At the PBEsol level, Na2LiO3 (Cm) (remark: doubtful: the cell and its end members may not have kept one structure) shows an E_mix (ref. LiO and NaO, both C2/m) of 30.27 meV atom⁻¹.